Simulation summary

formula & symmetry & theory & remark & net spin moment [μB/atom] \\
\hline
Au$_{3}$RhZr$_{2}$ & P4/mmm, no. 123 & r2SCAN & - & 0.0 \\
SeSi$_{3}$Te$_{2}$ & P$\bar{3}$m1, no. 164 & r2SCAN+rVV10 & - & 0.0 \\
Li$_{2}$O$_{6}$SnTe & P$\bar{3}$1c, no. 163 & r2SCAN & - & 0.0 \\
B$_{4}$Co$_{4}$MgSc & P2$_{1}$/m, no. 11 & r2SCAN & - & 0.0 \\
MgZnSeS & P3m1 & r2SCAN+rVV10 & - & 0.0 \\
AgIn$_{3}$Sb$_{2}$Te$_{2}$ & Fmm2, no. 42 & HSE06+D3 & - & 0.0 \\
ordered SrHgSe$_{0.125}$S$_{1.875}$ & P1, no. 1 & r2SCAN & - & 0.0 \\
NiSiV & Pnma, no. 62 & r2SCAN & - & 0.0 \\
Y8Si7CO28 & Cm & r2SCAN0 & - & 0.0 \\
PrSi2 & I41/amd & r2SCAN & 4f moments left out & 0.0 \\
GaTe$_{2}$Zr$_{6}$ & P$\bar{6}$2m, no. 189 & r2SCAN & - & 0.0 \\
Al$_{35}$As$_{18}$P$_{18}$Ti & Pm, no. 6 & r2SCANh & the magnetic order is undecided & 0.0 \\